DFT results

We ran r²SCAN on cadmium thiogallate (CdGa2S4) (remark: signs depend on the cell's orientation) and found that its r41^ion is -0.86 pm/V, its r63^ion is -0.46 pm/V, its r13^ion is 0.09 pm/V and its r51^ion is 0.04 pm/V. We ran r²SCAN on orthorhombic silica (SiO2) in #20 (remark: signs depend on the cell's orientation) and found that its r41^ion is -0.06 pm/V, its r63^ion is -0.03 pm/V and its r52^ion is -0.01 pm/V. When tetragonal Hg3BeS4 in #121 is calculated with r²SCAN (remark: signs depend on the cell's orientation), the r41^ion is 8.52 pm/V and the r63^ion is 8.41 pm/V. When tetragonal lithium calcium germanate (Li2CaGeO4) in #121 is calculated with r²SCAN (remark: signs depend on the cell's orientation), the r63^ion is 0.93 pm/V and the r41^ion is 0.20 pm/V. When orthorhombic strontium dialuminate (SrAl4O7) in #31 is calculated with r²SCAN (remark: signs depend on the cell's orientation), the r33^ion is 3.85 pm/V, the r23^ion is -1.57 pm/V, the r51^ion is 0.66 pm/V, the r42^ion is -0.41 pm/V and the r13^ion is 0.25 pm/V. When trigonal BNGS (Ba3Ga3NbSi2O14) in #150 is calculated with r²SCAN (remark: signs depend on the cell's orientation), the r11^ion is 0.64 pm/V and the r41^ion is 0.22 pm/V. We ran r²SCAN on Ga5O7(OH) in P63mc (remark: signs depend on the cell's orientation) and found that its r33^ion is 0.55 pm/V, its r13^ion is 0.39 pm/V and its r51^ion is 0.28 pm/V. We ran r²SCAN on hexagonal potassium fluorosilicate in #186 (remark: signs depend on the cell's orientation) and found that its r13^ion is -0.24 pm/V, its r51^ion is -0.16 pm/V and its r33^ion is -0.21 pm/V.